Simulation summary

## AgPdO2 [Pmna]
DFT-r2SCAN results
mean Bader basin volume (Ag): 16.3 Å³
mean Bader basin volume (Pd): 16.1 Å³
mean Bader basin volume (O): 10.7 Å³